Computed values

At the HSE06 level, a 2D sheet of H2MnO2 (+2% biaxial strain in its plane) shows an IP of 3.4 eV.